{"compound": "CaMg2Pd2Sn2", "space_group": "R-3m", "method": "DFT-r2SCAN", "mean Bader atomic volume of calcium [Å3]": 15.7, "mean Bader atomic volume of magnesium [Å3]": 6.3, "mean Bader atomic volume of palladium [Å3]": 27.4, "mean Bader atomic volume of tin [Å3]": 34.3}
{"compound": "Sc4AuC2S", "space_group": "P-6m2", "method": "DFT-r2SCAN", "mean Bader atomic volume of scandium [Å3]": 10.1, "mean Bader atomic volume of gold [Å3]": 28.6, "mean Bader atomic volume of carbon [Å3]": 18.1, "mean Bader atomic volume of sulfur [Å3]": 23.4}
{"compound": "TaPt5Zn4", "space_group": "P4/mmm", "method": "DFT-r2SCAN", "mean Bader atomic volume of tantalum [Å3]": 13.0, "mean Bader atomic volume of platinum [Å3]": 18.4, "mean Bader atomic volume of zinc [Å3]": 10.2}
{"compound": "Mn3Ru4Al", "space_group": "Pmmm", "method": "DFT-r2SCAN", "mean Bader atomic volume of manganese [Å3]": 10.0, "mean Bader atomic volume of ruthenium [Å3]": 17.8, "mean Bader atomic volume of aluminum [Å3]": 5.4}
{"compound": "Ir3Cu", "space_group": "R-3m", "method": "DFT-r2SCAN", "mean Bader atomic volume of iridium [Å3]": 14.7, "mean Bader atomic volume of copper [Å3]": 10.7}
{"compound": "CrB-type HfPt", "method": "DFT-r2SCAN", "mean Bader atomic volume of hafnium [Å3]": 13.1, "mean Bader atomic volume of platinum [Å3]": 24.2}
{"compound": "Y3AlSe2", "space_group": "Immm", "method": "r2SCAN+rVV10", "mean Bader atomic volume of yttrium [Å3]": 16.9, "mean Bader atomic volume of aluminum [Å3]": 35.2, "mean Bader atomic volume of selenium [Å3]": 31.5}
{"compound": "Ba3Sr3AgIn2", "space_group": "P-62m", "method": "DFT-r2SCAN", "mean Bader atomic volume of barium [Å3]": 36.7, "mean Bader atomic volume of strontium [Å3]": 27.9, "mean Bader atomic volume of silver [Å3]": 51.7, "mean Bader atomic volume of indium [Å3]": 66.3}
{"compound": "La3FeInS7", "space_group": "P63", "method": "DFT-r2SCAN", "mean Bader atomic volume of lanthanum [Å3]": 20.9, "mean Bader atomic volume of iron [Å3]": 11.2, "mean Bader atomic volume of indium [Å3]": 17.3, "mean Bader atomic volume of sulfur [Å3]": 27.6}
{"compound": "Ca3Pt8Ag", "space_group": "R3m", "method": "DFT-r2SCAN", "mean Bader atomic volume of calcium [Å3]": 12.5, "mean Bader atomic volume of platinum [Å3]": 20.4, "mean Bader atomic volume of silver [Å3]": 18.3}
{"compound": "Ca8Rh3Pd2", "space_group": "Cmmm", "method": "DFT-r2SCAN", "mean Bader atomic volume of calcium [Å3]": 16.1, "mean Bader atomic volume of rhodium [Å3]": 38.0, "mean Bader atomic volume of palladium [Å3]": 45.7}
{"compound": "Li6NpO6", "space_group": "R-3m", "method": "r2SCAN+U", "mean Bader atomic volume of lithium [Å3]": 3.1, "mean Bader atomic volume of neptunium [Å3]": 14.3, "mean Bader atomic volume of oxygen [Å3]": 18.3}
{"compound": "HfPdPt", "space_group": "I4mm", "method": "DFT-r2SCAN", "mean Bader atomic volume of hafnium [Å3]": 12.3, "mean Bader atomic volume of palladium [Å3]": 17.9, "mean Bader atomic volume of platinum [Å3]": 20.8}
{"compound": "Y3AuIn3Ge2", "space_group": "P-62m", "method": "DFT-r2SCAN", "mean Bader atomic volume of yttrium [Å3]": 17.2, "mean Bader atomic volume of gold [Å3]": 25.9, "mean Bader atomic volume of indium [Å3]": 23.6, "mean Bader atomic volume of germanium [Å3]": 28.7}
{"compound": "TaIrB", "space_group": "Pmma", "method": "DFT-r2SCAN", "mean Bader atomic volume of tantalum [Å3]": 11.8, "mean Bader atomic volume of iridium [Å3]": 16.9, "mean Bader atomic volume of boron [Å3]": 8.5}
{"compound": "Hg2InBr", "space_group": "Cmcm", "method": "r2SCAN+rVV10", "mean Bader atomic volume of mercury [Å3]": 27.5, "mean Bader atomic volume of indium [Å3]": 24.8, "mean Bader atomic volume of bromine [Å3]": 33.3}
{"compound": "Nb3MoRu", "space_group": "Cmcm", "method": "DFT-r2SCAN", "mean Bader atomic volume of niobium [Å3]": 15.1, "mean Bader atomic volume of molybdenum [Å3]": 17.8, "mean Bader atomic volume of ruthenium [Å3]": 19.6}
{"compound": "Sr3Al8", "space_group": "Immm", "method": "DFT-r2SCAN", "mean Bader atomic volume of strontium [Å3]": 20.4, "mean Bader atomic volume of aluminum [Å3]": 26.7}
{"compound": "BaPdAgSn2", "space_group": "I-4m2", "method": "DFT-r2SCAN", "mean Bader atomic volume of barium [Å3]": 27.5, "mean Bader atomic volume of palladium [Å3]": 24.5, "mean Bader atomic volume of silver [Å3]": 23.2, "mean Bader atomic volume of tin [Å3]": 27.4}
{"compound": "Sc3OsAl3Si2", "space_group": "P-62m", "method": "DFT-r2SCAN", "mean Bader atomic volume of scandium [Å3]": 11.2, "mean Bader atomic volume of osmium [Å3]": 38.1, "mean Bader atomic volume of aluminum [Å3]": 8.0, "mean Bader atomic volume of silicon [Å3]": 29.2}
{"compound": "RuRhAlSi", "space_group": "F-43m", "method": "DFT-r2SCAN", "mean Bader atomic volume of ruthenium [Å3]": 18.1, "mean Bader atomic volume of rhodium [Å3]": 17.8, "mean Bader atomic volume of aluminum [Å3]": 4.4, "mean Bader atomic volume of silicon [Å3]": 10.6}
{"compound": "PbIn2Br8", "space_group": "C2/c", "method": "r2SCAN+rVV10", "mean Bader atomic volume of lead [Å3]": 26.3, "mean Bader atomic volume of indium [Å3]": 18.3, "mean Bader atomic volume of bromine [Å3]": 38.8}
{"compound": "Pt2AuIn2", "space_group": "P4/mbm", "method": "DFT-r2SCAN", "mean Bader atomic volume of platinum [Å3]": 20.4, "mean Bader atomic volume of gold [Å3]": 21.6, "mean Bader atomic volume of indium [Å3]": 15.2}
{"compound": "CaAu3", "space_group": "Pmmn", "method": "DFT-r2SCAN", "mean Bader atomic volume of calcium [Å3]": 11.9, "mean Bader atomic volume of gold [Å3]": 22.3}
{"compound": "RhPtZnIn", "space_group": "F-43m", "method": "DFT-r2SCAN", "mean Bader atomic volume of rhodium [Å3]": 17.1, "mean Bader atomic volume of platinum [Å3]": 19.8, "mean Bader atomic volume of zinc [Å3]": 11.1, "mean Bader atomic volume of indium [Å3]": 13.7}
{"compound": "Y5Rh4Ir", "space_group": "P4/mmm", "method": "DFT-r2SCAN", "mean Bader atomic volume of yttrium [Å3]": 14.3, "mean Bader atomic volume of rhodium [Å3]": 25.2, "mean Bader atomic volume of iridium [Å3]": 26.8}
{"compound": "KAg5Cl6", "space_group": "C2/m", "method": "DFT-r2SCAN", "mean Bader atomic volume of potassium [Å3]": 19.1, "mean Bader atomic volume of silver [Å3]": 20.0, "mean Bader atomic volume of chlorine [Å3]": 25.4}
{"compound": "KAuSe5", "space_group": "Ibam", "method": "r2SCAN+rVV10", "mean Bader atomic volume of potassium [Å3]": 21.5, "mean Bader atomic volume of gold [Å3]": 26.6, "mean Bader atomic volume of selenium [Å3]": 30.0}
{"compound": "Sc3Hf", "space_group": "Imm2", "method": "DFT-r2SCAN", "mean Bader atomic volume of scandium [Å3]": 16.6, "mean Bader atomic volume of hafnium [Å3]": 46.0}
{"compound": "ordered SrTe0.5Se0.5", "space_group": "R3m", "method": "r2SCAN+rVV10", "mean Bader atomic volume of strontium [Å3]": 20.6, "mean Bader atomic volume of tellurium [Å3]": 51.1, "mean Bader atomic volume of selenium [Å3]": 43.2}
{"compound": "Ti2NbV2B6", "space_group": "Cmmm", "method": "DFT-r2SCAN", "mean Bader atomic volume of titanium [Å3]": 8.9, "mean Bader atomic volume of niobium [Å3]": 10.9, "mean Bader atomic volume of vanadium [Å3]": 10.1, "mean Bader atomic volume of boron [Å3]": 9.5}
{"compound": "C10H13Cl3N4Ni", "space_group": "Cc", "method": "r2SCAN+rVV10", "mean Bader atomic volume of nickel [Å3]": 12.3, "mean Bader atomic volume of carbon [Å3]": 10.0, "mean Bader atomic volume of nitrogen [Å3]": 14.7, "mean Bader atomic volume of hydrogen [Å3]": 5.1, "mean Bader atomic volume of chlorine [Å3]": 32.6}